With DFT-PBE, we obtain for Ti2TaVSi4 in Pmm2 (+1% biaxial strain in the (001) plane) a longest Ti–X distance (X = first-shell neighbor) of 2.955 Å.
Calculations on Ti2VMn2Zn3 in Amm2 (biaxial ε∥ = +3%, (001) plane) with DFT-PBEsol (remark: doubtful) yield a longest Ti–X distance (X = first-shell neighbor) of 3.095 Å and a (001) out-of-plane strain of -4.204 %.